DFT results

## α-quartz SiO₂ (P3₂21, #154), defect pair of a vacancy on the oxygen sublattice and a sulfur-for-oxygen substitution (VO–SO), spin magnetic moments of 1 and 0 μB in charge states -1 and -2, respectively, metastable in charge state -1
HISS results
remark: the same atoms are lower as another defect; it has rearranged away from the named sites
configuration coordinate displacement ΔQ for the -1/-2 transition: 10.73 amu^½ Å
largest single-atom relaxation between charge states -1 and -2: 1.00 Å